First-principles data

According to PET-OMat-S (machine-learned potential), ordered HfW0.5Mo0.5N2 (space group P4mm) has an elastic constant C44 of 75.47 GPa, a Poisson's ratio (Hill average) of 0.313, a longitudinal speed of sound in a polycrystal of 5.865 km/s, a transverse speed of sound in a polycrystal of 3.061 km/s and an elastic Debye temperature of 459.6 K.

At the PET-OMAD-S (machine-learned potential) level, MoGeO4 (space group I-4m2) (remark: without LO-TO splitting) shows a highest zone-center phonon frequency of 698 cm-1.

At the PBEsol+U level, ordered ZnSe0.5Te0.5 (space group P3m1) shows a bulk modulus of 55 GPa.

At the DFT-PBE level, wurtzite gallium arsenide shows a shear modulus (Hill average) of 38.83 GPa, a Young's modulus (Hill average) of 96.31 GPa, an elastic constant C11 of 119.5 GPa, an elastic constant C12 of 39.90 GPa and an elastic constant C13 of 25.10 GPa. In experiments on GaAs (F-43m), the shear modulus is 46.6 GPa and the Young's modulus is 117 GPa.

At the DFT (LDA) level, TaVF (space group Cm) (+3% biaxial strain in the (001) plane) shows a longest distance from V to its first shell of neighbours of 2.203 Å and a strain normal to the (001) plane of -2.112 %.

According to DFT-PBEsol, ordered Hf0.5Ti0.5TaSi2 (space group Pmmm) has a formation energy of -0.43 eV/atom.

At the DFT-PBE level, CdMn2ZnSe4 (space group Pm) (-1.5% biaxial strain in the (100) plane) shows a longest distance from Se to its first shell of neighbours of 2.645 Å and a strain normal to the (100) plane of 1.291 %.

According to HSE06+D3(BJ), BiCuTe2 (space group Pnma) has a theoretical band gap of 0.59 eV.

According to DFT (LDA), Ni2PdRuGe4 (space group Pm) ((001) plane strained biaxially by -0.75%) has a density of states within about 0.2 eV of the Fermi level of 0.310 states/eV per atom.

According to SevenNet-0+D3(BJ) (machine-learned potential), Sc2S3 (space group C2/m) (+0.5% uniaxial strain along [010]) has a volume of 20.4 Å³/atom.

According to DFT (LDA), ordered In0.5Ga0.5Se0.75Te0.25 (space group P3m1) ((0001) plane strained biaxially by +1.5%) (remark: doubtful: the gap is so narrow that the bands may be crossed or inverted) has a theoretical smallest direct gap of 0.074 eV.

According to DFT-PBE, AlMgLiF6 (space group P312) has a volume of 10.3 Å³/atom.

At the DFT-PBE level, ZrSi4C3Ge2 (space group P3m1) shows a density of states within about 0.2 eV of the Fermi level of 0.268 states/eV per atom.

According to DFT-PBEsol, CoBe12 (space group I4/mmm) has a volume of 8.0 Å³/atom.

According to DFT-PBEsol, ordered Ga0.75Al0.25As (space group Cm) ((001) plane strained biaxially by -1%) has a lattice constant a of 13.15 Å, a lattice constant b of 3.967 Å, a lattice constant c of 6.977 Å, a density of 4.960 g/cm³, a mean distance to the nearest neighbour of 2.438 Å and a shortest distance from Ga to its first shell of neighbours of 2.436 Å.

According to DFT-PBEsol, GaIn5As6 (space group Cm) (under +3% shear between [001] and [010]) has a theoretical band gap of 0.00 eV.

According to DFT-PBE, ordered PbHf0.5Ti0.5O3 (space group P4mm) has a hole mass (harmonic mean over directions) of 0.522 m_e.

At the r2SCAN+D3(BJ) level, ordered SnS1.5Se0.5 (space group P3m1) shows a volume of 23.7 Å³/atom.

According to B3LYP, SnOS (space group P2_13) has a theoretical band gap of 0.94 eV.

According to DFT-PBE, Pt2Si3 (space group P6_3/mmc) ((0001) plane strained biaxially by -1.6%) has a density of states within about 0.2 eV of the Fermi level of 0.305 states/eV per atom, an energy relative to the unstrained cell of 8.521 meV/atom and a mean in-plane stress, positive in tension of -5.323 GPa.

At the DFT-PBE level, Ga4Y3N7 (space group C2/m) shows a mean electron effective mass of 0.21 m_e.

According to WC, orthorhombic bismuth niobate (under +4.5% shear between [100] and [010]) (remark: doubtful) has a mean electron effective mass of 0.93 m_e.

At the DFT (LDA) level, PdCo5 (space group Cm) (spin-unpolarized) (remark: doubtful: it includes the strain energy of another functional's geometry) shows an energy relative to the ferromagnetic start of 159.7 meV per Co atom.

According to AM05, rutile zinc fluoride has a mean electronic relative permittivity of 2.540, a long-wavelength refractive index (mean over directions) of 1.594 and a birefringence (extraordinary less ordinary index) of 0.033. When it is measured, the refractive index is 1.497 (rutile, single crystal).

At the DFT-PBEsol level, Si3GeSn2 (space group I-4m2) (under 3 GPa pressure) shows a volume of 24.0 Å³/atom.

At the DFT-PBEsol level, In4SbAs3 (space group P-43m) shows a formation energy of -0.15 eV/atom.

At the DFT (LDA) level, antimony sulfobromide (space group Pnma) (in the unit cell of SbSI) shows a mean electron effective mass of 0.44 m_e.

At the HSE06@PBE level, zinc selenide (space group F-43m) (in the unit cell of ZnS) shows a theoretical band gap of 3.15 eV. In the lab, unstrained ZnSe (phase not stated) shows a band gap of 2.7 eV (300 K, direct; zincblende and wurtzite not distinguished).

At the DFT-PBE level, ordered MgGa0.5Al1.5O4 (space group C2/m) ((100) plane strained biaxially by -0.8%) shows an energy relative to the unstrained cell of 1.281 meV/atom and a mean in-plane stress, positive in tension of -2.493 GPa.

At the RPBE level, YLuO3 (space group P-3m1) (on the lattice of LaLuO3) (remark: doubtful) shows a hole mass (harmonic mean over directions) of 1.112 m_e.

At the DFT-PBE level, a sheet of MoSTe shows a mean in-plane Young's modulus of the sheet of 99.99 N/m.

At the DFT-PBE level, TaPF (space group Cmmm) shows a density of states within about 0.2 eV of the Fermi level of 0.412 states/eV per atom.